Calculated properties

| formula | space group | theory | formation energy from the elements [eV per atom] |
|---|---|---|---|
| LuInP2O8 | I-4m2 | r2SCAN | -2.79 |
| ordered In0.5Ga0.5Te | R-3m | MS1 | -0.23 |
| Hf2CSb | P63/mmc | BLYP | -0.72 |
| RuRh2Pt | I4/mmm | AM05 | -0.01 |
| InCu5Sn2 | Amm2 | r2SCAN | 0.14 |
| MgTl2SiSe4 | I-42m | PBEsol | -0.64 |
| Ca2PtP | Amm2 | r2SCAN | -1.10 |
| ZrNiCuAl | P-3m1 | LDA | -0.53 |